First-principles data

Crystal	System	Functional	Remark	Binding energy to the surface (negative if bound) [eV]
O-precovered Ru(0001) (7.5 O per nm²) with adsorbed RuH2(PF3)4	slab area 1.59 × 10⁻¹⁴ cm² per cell	RPBE//rev-vdW-DF2	the same calculation in rev-vdW-DF2 missed its lab check on clean surfaces; an adsorbed state may be short-lived; it may split as it lands	1.65
Ir(MeCp)(chd) adsorbed on Ir(211) precovered with 7.7 NH per nm²	1.82 nm² cell, chd: 1,3-cyclohexadiene	RPBE//rev-vdW-DF2	the same calculation in rev-vdW-DF2 missed its lab check on clean surfaces; an adsorbate's ring lies on the surface, and has nearly left its metal	1.32